## alpha-quartz SiO2 (P3221), P on O's site, charge 0, spin 1/2, about C1 symmetry, nucleus: O with 2 Si at 1.61 Å, 3.08 Å from the atom with the most spin
PBEsol on HSE06 geometries results
isotropic ¹⁷O hyperfine coupling a: -13.4 MHz
axial ¹⁷O hyperfine coupling b (A∥ = a + 2b): -3.02 MHz
quadrupole coupling eQVzz/h of ¹⁷O: -5.29 MHz
net spin on the atom (in its Voronoi cell): 0.029 electrons

## InGaZnO4 (amorphous, low density, 4.75 g/cm³), O atom (bonded to 2 In and 2 Zn at 2.06 to 2.16 Å), no defects, quench #8
LAK on r2SCAN geometries results
remark: such values missed their lab check; a learned potential made the glass; the sign means little, as η is near 1
quadrupole coupling C_Q of ¹⁷O: -2.79 MHz